Simulation summary

formula & space group & system & theory & remark & result & observed \\
\hline
HfNb2Ge & - & (001) film, about 8 Å thick (on the ordered crystal's own axes), with Ta for the outermost Nb & HSE & - & work function Φ 4.42 eV & - \\
CaYPt$_4$Sn$_2$ (11$\bar{2}$0) surface & #187 & thickness t = 6.8 Å & HISS & doubtful: it includes the strain energy of another functional's geometry & E$_{surf}$ 1.25 J m-2 & - \\
Mg$_9$LaSc$_2$ & #12 & neutral V$_{Sc}$ defect, 36 atoms per supercell & r²SCAN+SOC & - & DOS near E$_F$ (about ±0.4 eV) 0.781 states/eV per atom & - \\
Y$_4$BSe$_3$ & #65 & - & GGA-PBEsol & - & Debye temperature from elastic constants 364.4 K & - \\
Ti$_2$GeN (11$\bar{2}$0) surface & #166 & thickness t = 7.5 Å & HSE & - & work function Φ 3.32 eV & - \\
InSbSnS (11$\bar{2}$0) surface & #160 & thickness t = 4.8 Å & HISS+SOC & - & theoretical E$_g$ 1.67 eV & - \\
Zr2VNi3 & R-3m & neutral Ni-on-V antisite, 24-atom cell, from the pure elements & GGA-PBEsol & - & formation energy E$_f$ -0.86 eV & - \\
H6PNO4 & I-42d & Sb substituting for P, 1 in 4 & PBEsol+D3(BJ) & doubtful: it includes the strain energy of another functional's geometry & ΔE$_{sub}$ 5.08 eV & - \\
cobaltite (cobalt sulfarsenide) & - & (010)-oriented surface, thickness t = 5.5 Å & HSE & - & theoretical E$_g$ 1.28 eV & bulk CoAsS (cobaltite, Pca21): band gap 0.6 eV (298 K) \\
CoAsO4 & C2/m & sheet, 1 layer & r²SCAN+D3(BJ) & - & theoretical E$_g$ 2.07 eV & - \\
Y$_3$Zn$_{11}$ & #12 & neutral O$_{i}$ defect, 28 atoms per supercell & HSE & - & DOS near E$_F$ (about ±0.4 eV) 0.313 states/eV per atom & - \\
InAl$_5$P$_2$As$_4$ & #156 & neutral V$_{P}$ defect (site 2 of 2), 48 atoms per supercell & r²SCAN & doubtful: the moment doesn't fit the electron count, so bands are partly filled on this k-mesh & net spin magnetic moment per cell 0.778 μ_B; maximum local spin moment 0.052 μ_B & - \\
FeCo$_4$Ni$_8$ (100) surface & #12 & thickness t = 11.7 Å & GGA-PBEsol & - & total magnetic moment per atom 1.14 μ_B/atom & - \\
SrLa$_4$Se$_5$ (110) surface & #139 & thickness t = 12.1 Å & vdW-DF3-opt1 & doubtful: it includes the strain energy of another functional's geometry & E$_{surf}$ 0.69 J m-2 & - \\
Co$_3$PtNi$_2$ & - & slab model of the (100) surface, thickness t ≈ 11 Å (ordered-cell indices), Fe substitution at the outermost Ni sites & HISS & doubtful: the cells may be in different spin or electronic states, so their differences needn't come from the stated change & work function Φ 3.97 eV & - \\
SnGeS2Se2 & Cm & sheet, 1 layer & r²SCAN+D3(BJ) & - & enthalpy of formation -0.28 eV/atom & - \\